When orthorhombic cesium nickel palladium sulfide Cs2Ni2PdS4 (Fmmm) is calculated with DFT-HSE06, the theoretical E_g is 2.3 eV.
We ran DFT-r2SCAN on Au3InGa7 (R-3c) and found that its reflectance at 450 nm is 74 %, its reflectance at 550 nm is 76 %, its reflectance at 633 nm is 77 % and its reflectance at 650 nm is 77 %.
When hexagonal zirconium gold zinc carbide Zr4AuZnC2 (P-6m2) is calculated with DFT-r2SCAN, the resistivity–mean free path product along the worst axis is 45.9 ×10⁻¹⁶ Ω m².
When monoclinic C13H15NOS2 (P21) is calculated with r2SCAN+rVV10, the C–H nearest-neighbor distance is 1.08 angstrom, the C–O nearest-neighbor distance is 1.21 angstrom, the C–N nearest-neighbor distance is 1.37 angstrom, the smallest carbon–carbon separation d_min is 1.39 angstrom and the C–S nearest-neighbor distance is 1.66 angstrom.
When GdDySe2I2 (Pmm2) is calculated with r2SCAN+rVV10, the m*_e (∥ layers) is 3.5 m0, the electron DOS effective mass is 6.9 m0, the effective conduction band density of states (300 K) is 4.6e+20 per cm³, the spacing of the two lowest conduction bands in the spin channel of the CBM is 0.00 eV, the m_h is 0.92 m0 and the in-plane effective mass of holes is 0.90 m0.
We ran r2SCAN+rVV10 on triclinic C24H34CoN2O10 (P-1) and found that its E_hull is 116 meV/atom, its energy of cohesion is 4.75 eV/atom and its calculated density is 1.59 g/cc.
We ran DFT-r2SCAN on monoclinic Y5Rh2 intermetallic (C2/c) and found that its n(Y 4d) per atom summed over filled states is 2.0, its band center ε_4d − E_F of occupied Y states is -1.73 eV, its n(Rh 4d) per atom summed over filled states is 8.4 and its band center ε_4d − E_F of occupied Rh states is -2.73 eV.
When trigonal CaMn(PO4)2 (P-3) is calculated with r2SCAN+U, the Mn quadrupolar coupling constant C_Q (absolute value) is 10.7 MHz, the frequency of the uppermost Mn NQR line is 3.20 MHz, the EFG V_zz (P) is -2.96 ×10²¹ V/m² and the η of the EFG at P is 0.00.
We ran r2SCAN+rVV10 on CsRuH2Cl8 (C2/m) and found that its E_hull is 17 meV/atom, its energy of cohesion is 2.87 eV/atom and its calculated density is 2.79 g/cc.
We ran DFT-r2SCAN on cubic Th6Mg23 intermetallic (Fm-3m) and found that its unscreened Drude plasma frequency ħω_p is 2.10 eV, its lowest plasmon energy ħω_pl is 11.72 eV, its quasi-static Q_LSPR (−ε_1/ε_2) at 633 nm is 1.1, its solar-weighted absorptance of an optically thick sample is 27 %, its fraction of daylight transmitted by a 10-nm-thick film is 22 % and its interband ε_2 averaged over 800–2500 nm is 65.
We ran DFT-r2SCAN on rhombohedral Mg4IrAu2 intermetallic (R-3m) and found that its bulk modulus B is 87 GPa.
When orthorhombic MoZn5 intermetallic (Cmmm) is calculated with DFT-r2SCAN, the C11 is 204 GPa, the C12 is 105 GPa, the C13 is 85.1 GPa, the C22 is 173 GPa, the C23 is 101 GPa and the C33 is 212 GPa.
We ran r2SCAN+rVV10 on hexagonal sodium tin phosphide NaSnP (P63mc) and found that its heat of formation is -0.4 eV/atom.
We ran r2SCAN+rVV10 on RbKHgCl4 (P21/m) and found that its K quadrupolar coupling constant C_Q (absolute value) is 1.53 MHz and its frequency of the uppermost K NQR line is 0.826 MHz.
When hexagonal Ba3Ca2(PO4)3F (P63/m) is calculated with DFT-r2SCAN, the n(F 2p) per atom summed over filled states is 5.8 and the centroid of the occupied F 2p PDOS (E_VBM = 0) is -2.60 eV.
We ran r2SCAN+rVV10 shifted to the HSE06 gap on monoclinic Ga2TeSeS (Cc) and found that its theoretical offset of the absorption onset above the band gap is 0.09 eV, its absorption threshold for vertical transitions at α = 10 μm⁻¹ is 2.15 eV, its optical absorption coefficient for vertical transitions at a wavelength of 589 nm is 6.9 per μm and its ideal PCE at 0.5 μm absorber thickness (direct transitions only) is 28.8 %.
When Ca2LaAg6 (P6/mmm) is calculated with DFT-r2SCAN, the optical absorption per unit volume of a small spherical particle in water between 400 and 700 nm is 35 μm²/μm³ and the optical absorption per unit volume of a small spherical particle in water between 700 and 1350 nm is 5.6 μm²/μm³.
When orthorhombic Ag2BiGeSe4 (Pmn21) is calculated with r2SCAN+rVV10, the average Bader charge of Ag is 0.32 e, the average Bader charge of Bi is 0.84 e, the average Bader charge of Ge is 0.92 e and the average Bader charge of Se is -0.60 e.
We ran DFT-r2SCAN on rhombohedral potassium copper cadmium fluoride K2Cu3CdF12 (R-3m) and found that its heat of formation is -2.2 eV/atom.
We ran r2SCAN+U on monoclinic FeSb3(PO4)4 (Pm) and found that its separation of the two highest valence bands in the VBM spin channel is 0.44 eV.
When orthorhombic BaSrPdAu intermetallic (Amm2) is calculated with DFT-r2SCAN, the electronic density of states at the Fermi level N(E_F) is 0.44 per eV per atom.
When trigonal Sr6Rh2Ag intermetallic (P-31m) is calculated with DFT-r2SCAN, the resistivity–mean free path product along the worst axis is 40.8 ×10⁻¹⁶ Ω m².
We ran DFT-r2SCAN on Ti4Ni4Si7 (I4/mmm) and found that its EFG V_zz (Ni) is -2.51 ×10²¹ V/m², its η of the EFG at Ni is 0.37, its Ni quadrupolar coupling constant C_Q (absolute value) is 9.82 MHz and its frequency of the uppermost Ni NQR line is 5.02 MHz.
When tetragonal samarium cobalt silicide SmCo9Si2 (I41/amd) is calculated with DFT-r2SCAN (remark: 4f moments left out), the volume scaling exponent of the magnetic moment is 1.11 and the bulk modulus of elasticity is 158 GPa.
We ran r2SCAN+U on rhombohedral PbMn3(CO3)4 (R32) and found that its conduction-band effective mass is 3.40 m0.
We ran DFT-HSE06 on orthorhombic Zn(AsF6)F (Imma) and found that its theoretical direct band gap is 6.34 eV and its theoretical band gap with SOC is 6.33 eV.
We ran DFT-r2SCAN on hexagonal ZrMn2 intermetallic (P63/mmc) and found that its largest sphere-integrated spin magnetic moment is 3.40 μB and its energy difference E_non-AM − E_AM between the most stable non-altermagnetic and altermagnetic orders is -72 meV per magnetic atom.
When monoclinic Rh2Ga5 intermetallic (C2/c) is calculated with DFT-r2SCAN, the EFG V_zz (Rh) is -2.92 ×10²¹ V/m² and the η of the EFG at Rh is 0.95.
When triclinic C8H16CuN8Pt (P-1) is calculated with r2SCAN+rVV10, the average Bader charge of Cu is 1.09 e, the average Bader charge of Pt is 0.62 e, the average Bader charge of C is 0.59 e, the average Bader charge of N is -1.27 e and the average Bader charge of H is 0.24 e.
When Gd2Au2Sn (P4/mbm) is calculated with DFT-r2SCAN, the Gd 5d PDOS at E_F (states/eV/Gd atom) is 0.51, the Gd 4f PDOS at E_F (states/eV/Gd atom) is 0.043, the Au 5d PDOS at E_F (states/eV/Au atom) is 0.040, the Sn 5s PDOS at E_F (states/eV/Sn atom) is 0.035 and the Sn 5p PDOS at E_F (states/eV/Sn atom) is 0.29.
We ran DFT-r2SCAN on rhombohedral Ag5Zn intermetallic (R-3c) and found that its CIELAB lightness L* is 96, its colour parameter a* is -2, its yellowness (b*) is 5 and its C*_ab is 6.
When tetragonal Na2Ti2As2O (I4/mmm) is calculated with DFT-r2SCAN, the Ti–O nearest-neighbor distance is 2.03 angstrom, the Ti–As nearest-neighbor distance is 2.71 angstrom and the Na–O nearest-neighbor distance is 2.76 angstrom.